Calculated properties

When a near-interface H_i at the GaAs(001)/pseudomorphic Al₀.₂₅Ga₀.₇₅As interface (0.1 Å into the GaAs from interface 1, bonded to 1 As + 1 Ga at charge +1, bonded to 1 Ga at charge -1) is calculated with HISS (remark: one site in one model; a metastable level in HSE06; the same calculation in HSE06 missed its lab check), the transition level above valence band of GaAs (+1/0) is 1.41 eV and the transition level above valence band of GaAs (0/-1) is 0.63 eV. We ran TASK on H_i near Al₂O₃/As-terminated GaAs(001) (4.4 Å into the amorphous Al2O3 from interface 1, the upper As-terminated (001) face of GaAs against Al2O3, bonded to 1 O at charge +1, bonded to 1 Al at charge -1) (remark: one site in one model; one charge is only metastable; its depth differs with its charge; the same calculation in HSE06 missed its lab check) and found that its transition level above valence band of GaAs (+1/-1) is -0.08 eV.